Computed values

Calculations on Na_i in a-Si:H ([H] = 10 at.%) (+1 charge state, average over supercells) with DFT (r2SCAN) (remark: a learned potential made the glass) yield a total spin moment at the initial state (IS) of the hop of 0 Bohr magnetons, a nearest-neighbour distance of Na in the initial state of migration of 2.28 Å and a lattice strain energy of the amorphous network before the migration jump of -0.30 eV.
Calculations on Os₂Lu (space group No. 194) with r2SCAN + SOC + Boltzmann transport (remark: the same calculation in r2SCAN missed its lab check; the mean free path is too short for Boltzmann transport to be reliable) yield a ρph along the a axis at 673 K of 317 micro-ohm cm, a phonon-limited electrical resistivity along c at 673 K of 152 micro-ohm cm and an average electrical resistivity over crystal directions at 673 K, phonon scattering only of 232 micro-ohm cm.
With DFT (PBEsol), we obtain for Ruddlesden-Popper-type Sr₂ZrO₄ (monodomain epitaxial (001) film, misfit strain +2%, P42/ncm symmetry, a ≤ b in the ideal RP setting, at 0 K and constant strain) (remark: not checked against measurements) an out-of-plane εr between E = −1 and +1 MV/cm of 14.1, a P(1 MV/cm) − P(0) along the film normal of 1.16 μC/cm² and an out-of-plane energy storage density at 1 MV/cm of 0.58 J/cm³.
Calculations on a Zr substitutional on In (Zr_In) in zinc-blende indium(III) arsenide (1×10²⁰ cm⁻³ of defects in the +1 charge state, neglecting phonon-carrier scattering) with r2SCAN + T-matrix and Boltzmann transport (remark: this method missed its lab check on dopants that give free carriers; the defect's scattering is probably a little low; the host's gap nearly or wholly closes in this functional) yield a ⟨τph-def⁻¹⟩ at 0.5 THz of 0.15 ns⁻¹, a ⟨τph-def⁻¹⟩ at 1 THz of 4.9 ns⁻¹, a ⟨τph-def⁻¹⟩ at 1.5 THz of 33 ns⁻¹ and a ⟨τph-def⁻¹⟩ at 2 THz of 46 ns⁻¹.